Calculated properties

* SrAuAs in P63/mmc, +1.5% biaxial strain in the (10-10) plane: PET-OMat-S (machine-learned potential) lowest ω_opt(Γ) (< 0 if imaginary) 43.99 cm⁻¹
* tetragonal GeGa₂Te₄ in I-4m2: LDA lowest ω_opt(Γ) (< 0 if imaginary) -43.09 cm⁻¹
* Ge in P43212: PBE lowest ω_opt(Γ) (< 0 if imaginary) 49.44 cm⁻¹
* rhombohedral ordered MgS₀.₈Se₀.₂ in R3m: PET-OMat-S (machine-learned potential) lowest ω_opt(Γ) (< 0 if imaginary) 42.33 cm⁻¹
* monoclinic ordered InP₀.₃₇₅As₀.₂₅Sb₀.₃₇₅ in Pm: SevenNet-0 (machine-learned potential) lowest ω_opt(Γ) (< 0 if imaginary) 37.81 cm⁻¹
* cubic ordered AlSb₀.₂₅P₀.₇₅ in P-43m: r2SCAN lowest ω_opt(Γ) (< 0 if imaginary) 109.9 cm⁻¹
* orthorhombic KLaSi₄ in Pmmm: MACE-MPA-0 (machine-learned potential) lowest ω_opt(Γ) (< 0 if imaginary) -93.02 cm⁻¹
* trigonal ordered CdSe₀.₅Te₀.₅ in P3m1, external pressure of 2 GPa: bond-order (force field) lowest ω_opt(Γ) (< 0 if imaginary) 48.98 cm⁻¹
* cubic Ta₄InTe₄Se₄ in F-43m: PET-MAD-S 1.6 (machine-learned potential) lowest ω_opt(Γ) (< 0 if imaginary) 41.18 cm⁻¹
* tetragonal Sr₂ScTaO₆ in P4/mmm: PET-OMAD-S (machine-learned potential) lowest ω_opt(Γ) (< 0 if imaginary) 34.09 cm⁻¹
* tetragonal TiRuO₄ in P-42₁m: r2SCAN lowest ω_opt(Γ) (< 0 if imaginary) 105.6 cm⁻¹
* rhombohedral PtAuZn₂Ge₂ in R3m: PET-OMat-S (machine-learned potential) lowest ω_opt(Γ) (< 0 if imaginary) 32.93 cm⁻¹
* rhombohedral ordered Mg₀.₅Zn₀.₅O in R-3m, uniaxially strained by -2% along [0001]: PBEsol lowest ω_opt(Γ) (< 0 if imaginary) 174.1 cm⁻¹, ε∞ (isotropic average) 4.014
* CuPt-ordered InGaP2 in R3m, -2.4% biaxial strain in the (10-10) plane: PBE lowest ω_opt(Γ) (< 0 if imaginary) 57.91 cm⁻¹
* orthorhombic dicalcium silicide in Pnma, -3% [010] uniaxial strain, lateral dimensions fixed: PBEsol lowest ω_opt(Γ) (< 0 if imaginary) 97.78 cm⁻¹
* rhombohedral Ca₂NCl (calcium nitride chloride) in R-3m, uniaxially strained by -2% along [0001]: PBEsol lowest ω_opt(Γ) (< 0 if imaginary) 140.8 cm⁻¹, ε∞ (isotropic average) 4.792
* cubic boron phosphide, under biaxial strain of +1.5% in the (001) plane: MACE-MPA-0 (machine-learned potential) lowest ω_opt(Γ) (< 0 if imaginary) 485.0 cm⁻¹
* Fe2CoNi2 in I4mm: MACE-MPA-0 (machine-learned potential) lowest ω_opt(Γ) (< 0 if imaginary) 111.2 cm⁻¹
* 2H-tungsten diselenide: optB88-vdW lowest ω_opt(Γ) (< 0 if imaginary) 27.16 cm⁻¹
* zinc-blende gallium arsenide, under biaxial strain of -1.6% in the (001) plane: Tersoff (force field) lowest ω_opt(Γ) (< 0 if imaginary) 356.2 cm⁻¹
* orthorhombic TiSi (titanium monosilicide) in Cmmm: LDA lowest ω_opt(Γ) (< 0 if imaginary) 131.8 cm⁻¹
* tetragonal ordered Mg₀.₅Hg₀.₅I₂ in P-4m2, under biaxial strain of +1.5% in the (001) plane: PBE+D3(BJ) lowest ω_opt(Γ) (< 0 if imaginary) 17.32 cm⁻¹
* hexagonal MnTiN₂ in P6₃/mmc: SevenNet-l3i5 (machine-learned potential) (remark: not the ground state) lowest ω_opt(Γ) (< 0 if imaginary) 82.25 cm⁻¹
* cubic STO, +3% [001] uniaxial strain, lateral dimensions fixed: PET-OMat-S (machine-learned potential) lowest ω_opt(Γ) (< 0 if imaginary) -249.4 cm⁻¹